Simulation summary

| crystal | space group | system | functional | remark | result |
|---|---|---|---|---|---|
| transition state of the gas-phase ligand metathesis of BBr3 with SiH2Cl2 yielding BHBr2 and SiHBrCl2 | - | singlet-state reaction | ωB97X-D3(BJ) | - | length of the breaking B–Br bond 2.05 Å; bond order (Mayer) of the B–Br bond undergoing cleavage 0.90; length of the breaking Si–H bond 1.66 Å; bond order (Mayer) of the Si–H bond undergoing cleavage 0.47; r(B–H) for the bond being formed 1.28 Å; Mayer bond order of the developing boron–hydrogen bond 0.49 |
| α-AlF3(01-12) at its sixfold site | - | reaction AlH2* + F* + H2(g) → AlH3* + HF(g) at a top Al atom (originally bonded to 6 F), 1.92 nm² cell | r2SCAN+rVV10 | not checked against measurements | ΔE of ligand uptake 2.32 eV |
| ordered Hf0.5Zr0.5O2 | Pc | Sc-Mg pair (ScHf–MgHf), chemically ordered alloy, most stable configuration at every charge state | r2SCAN | not checked against measurements | algebraically smallest eigenvalue of P_ij, the elastic dipole tensor, in the -1 charge state with E_F at the valence-band edge (positive if the crystal expands) -4.0 eV; intermediate principal value of the elastic dipole tensor (positive = expansive) for charge state -1, Fermi level at the VBM 6.8 eV; highest principal component of the elastic dipole tensor, P_max (charge state -1, Fermi level at the valence band maximum, positive for expansion of the host) 10.9 eV |
| reaction SiH3Cl* → SiH3* + Cl* on Si-terminated MnP-type RhSi(011) (axes b < a < c) precovered with 4.4 CH2CHCH2 per nm² | - | in-plane cell area 1.58 nm² | harmonic transition-state theory on optB88-vdW//rev-vdW-DF2 | the same calculation in rev-vdW-DF2 missed its lab check on clean surfaces' barriers; an adsorbed state may be short-lived; the layer rearranges into a higher form than its reference, and a lower one may exist; the path may rise further; only an estimate, as no saddle converged | log10 of the forward rate constant in s⁻¹ at 200 °C -3.6; log10 of the forward rate constant in s⁻¹ at 300 °C -1.0; log10 of the forward rate constant in s⁻¹ at 400 °C 0.9 |
| elemental silicon | - | Si-Ge pair (Si(i)–Ge(Si)), N↑ − N↓ equivalent to 0 μB at q = +2 and 1 μB at q = +1 | DD-r2SCAN | one charge is never the lowest (negative U) | charge-state transition level (+1/+2) referenced to the VBM 0.63 eV; charge-state transition level (+1/+2) under the CBM 0.52 eV |
| unpassivated monoclinic WO3(001) surface | - | reaction H2 → H* + H* (dissociative adsorption), A = 1.08 nm² per surface cell | ωB97M-V//r2SCAN+rVV10 | not checked against measurements | E_ads of the unreacted molecule (negative = bound) -0.19 eV; overall reaction energy, from the separated reactants to the product 0.91 eV |
| elementary step SiF4* → SiF3* + F* on the Si-terminated (110) surface of Mo3Si at a preadsorbed Si coverage of 14.8 nm⁻² | - | in-plane cell area 1.35 nm² | r2SCAN+rVV10//rev-vdW-DF2 | the same calculation in rev-vdW-DF2 missed its lab check on clean surfaces' barriers; the layer has a lower arrangement that the search missed | barrier height from the adsorbed reactant to the transition state 1.27 eV; transition-state energy referenced to the vapour-phase reactant 0.97 eV; ΔΔE_TS (covered − clean, each vs. gas phase) 0.45 eV |
| amorphous indium gallium oxide with an atomic In:Ga ratio of 1:5 | - | O atom (bonded to 1 In and 2 Ga; 2.55 Å from the defect) at interstitial H (charge -1; as H on metal; nearest metals Ga at 1.5 Å, Ga at 2.3 Å, Ga at 2.9 Å, Ga at 3.3 Å and In at 3.4 Å) | r2SCAN | not checked against measurements; a learned potential made the glass; usually not the lowest form at this charge; without the cell's charged background, about 0.2 eV higher per unit of positive charge; with the core hole its sign may differ | initial-state chemical shift of the O 1s binding energy from its mean in the defect-free film -0.12 eV; change in the atom's initial-state O 1s binding energy on introducing the defect -0.38 eV |